According to PBEsol on HSE06 geometries, a W dopant on a Ga site (WGa) in ZnGaInO₄ (space group P2/m, No. 10) (Ga and Zn ordered in rows, charge +2, spin 1/2, about Cs symmetry, nucleus: Ga with 4 O at 1.87 to 1.92 Å, 3.26 Å from the atom with the most spin) (remark: sensitive to the k-mesh; the isotropic part lacks core polarization) has an A_iso(⁶⁹Ga) of 380 MHz and a ⁶⁹Ga anisotropic hyperfine parameter b (A∥ = a + 2b) of 4.44 MHz.
According to RPBE at r²SCAN's lattice, the Y-B pair (YAl–BAl) in wurtzite AlN (charge -1, Cs symmetry, local vibrational mode: the 3rd highest of 3, mostly of atoms other than the defect's B, in a phonon gap) (remark: its lab check passed, but had no case like this) has a wave number within the harmonic approximation of 594 1/cm.